[r2SCAN+rVV10, from the Fermi surface] La6Ge2I5Br2 (C2/m): average plasma frequency = 1.72 eV
[r2SCAN+rVV10] K2PdTe2 (Immm): volume = 31.9 A^3/atom
[r²SCAN] CsNdNb2O7 (P4/mmm): density ρ = 5.58 g/cc, energy relative to competing phases = 41 meV atom⁻¹
[a learned potential, quasi-harmonic to first order, on a structure that the potential relaxed and DFT didn't] Ti6AuZn (Fm-3m): MLIP-predicted c-axis CTE at 300 K = 9.3 10⁻⁶/K
[r²SCAN] RaAuSi (P-6m2): ΔE_f = -0.54 eV/atom
[r2SCAN+rVV10] Rb3Ba4O (P4/mmm): density ρ = 2.79 g/cc, E_coh = 2.32 eV/atom, D(E_F) = 0.749 per eV per atom
[r2SCAN+rVV10 with independent particles and HSE06's gap, at long wavelengths] Na4TiS4 (Pnma): IPA birefringence Δn(0) in the static limit = 0.037, static refractive index in the independent-particle approximation = 2.06
[r2SCAN+rVV10] CuScTe2 (P3m1): net magnetic moment μ = 0.00 μ_B/atom
[r2SCAN+rVV10] K2PdH5 (I4/mmm): density ρ = 2.51 g/cc, energy relative to competing phases = 19 meV atom⁻¹, E_coh = 2.54 eV/atom
[r²SCAN] ZnGa2P4 (C2/c): ΔE_f = -0.42 eV/atom
[r²SCAN] NaH (P63/mmc): ΔE_f = -0.25 eV/atom [experiment: NaH (Fm-3m): formation enthalpy -56 kJ/mol (298 K, calorimetry)]
[r²SCAN] Ti2SnAs (P-6m2): density ρ = 6.11 g/cc, energy relative to competing phases = 151 meV atom⁻¹, E_coh = 4.46 eV/atom, D(E_F) = 1.00 per eV per atom
[rev-vdW-DF2] LaLuSe3 (Cmcm): ΔE_f = -1.97 eV/atom
[GGA-PBEsol] Hf2NCl2 (P-3m1): ΔE_f = -1.73 eV/atom
[r²SCAN] Na2MgF4 (Pbam): density ρ = 2.97 g/cc, energy relative to competing phases = 12 meV atom⁻¹, E_coh = 4.39 eV/atom
[r2SCAN+rVV10] Na2ZnI4 (I-42m): net magnetic moment μ = 0.00 μ_B/atom
[r2SCAN+rVV10, at 0 K, by one route] BiClF2 (R3m): spontaneous electric polarisation (P_s) = 17.1 μC/cm²
[a learned potential, Reuss's bound at 300 K, on a structure that the potential relaxed and DFT didn't] SmSnGe (Cmcm): Reuss bulk modulus at 300 K from a machine-learning interatomic potential = 61.5 GPa
[GGA-PBEsol] SrRhP (P-6m2): ΔE_f = -0.93 eV/atom
[HSE] chalcopyrite ZnSnAs2 (I-42d): computed E_g (direct) = 0.67 eV, computed band gap with SOC = 0.56 eV, density ρ = 5.43 g/cc, energy relative to competing phases = -83 meV atom⁻¹ [experiment: band gap 0.7 eV, band gap 0.67 eV, density 5.53 g/cm³ (298 K, pycnometry)]
[r2SCAN+rVV10] Ba(SH)(SeH) (P-1): dn_avg/dP = 36.94 10⁻³ per GPa, largest longitudinal-mode acousto-optic figure of merit = 69.86 10⁻¹⁵ s³/kg, maximum Brillouin figure of merit n⁷p²/(ρv) = 887 10⁻⁹ m² s/kg
[r²SCAN] skutterudite BaPt4Ge12: net magnetic moment μ = 0.00 μ_B/atom
[r2SCAN, of the electrons alone] Li3(N3)Cl2 (C2/m): refraction index = 1.652, optical birefringence = 0.231
[r2SCAN+rVV10] Tl2ZnS4 (P21/m): electron density-of-states effective mass = 0.12 m_e, electron effective mass in the lightest direction = 0.12 m_e, largest principal value of the conduction-band effective mass tensor = 0.15 m_e, splitting between the lowest and next conduction bands at the conduction band minimum = 0.79 eV, hole DOS mass = 3.23 m_e, hole effective mass in the lightest direction = 0.66 m_e